First-principles data

Sc3InBi2O4 (No. 38)
functional: DFT (PBEsol)
transverse speed of sound in a polycrystal: 1.995 km/s
elastic Debye temperature: 256.5 K

Hf3SnS8 (No. 3)
functional: evGW@r2SCAN
theoretical smallest direct gap: 1.577 eV

Sn4SSeTe2 (R3m), +1.2% biaxial strain in the (11-20) plane
functional: HSE06 hybrid DFT
theoretical band gap: 0.35 eV

RhSn (No. 194)
functional: DFT-LDA
density of states within about 0.2 eV of the Fermi level: 0.359 states/eV per atom

Ba5SrTe2Se4 (No. 12)
functional: HSE06 hybrid DFT
volume: 37.8 Å³ per atom

chalcopyrite zinc silicon nitride, biaxial ε_∥ = +1%, (110) plane
functional: r2SCAN meta-GGA
static permittivity: 9.4

Ru2CuAl3 (Cmmm)
functional: HSE06 hybrid DFT
energy of formation: -0.77 eV per atom

Sn2Ge3SeTe4 (R3m)
functional: r2SCAN meta-GGA
hole mass (harmonic mean over directions): 0.367 m_e

SnGe2Si5 (R3m)
functional: SevenNet-l3i5 (machine-learned potential)
volume: 22.9 Å³ per atom

Sn3Si3GeC3 (No. 8)
functional: HSE06 hybrid DFT
energy of formation: 0.49 eV per atom

Ta2Au3 (No. 129)
functional: DFT (PBEsol)
energy of formation: -0.07 eV per atom

AlB2N3 (No. 44), 4 GPa
functional: DFT (PBEsol)
remark: without LO-TO splitting
top optical phonon: 959 cm⁻¹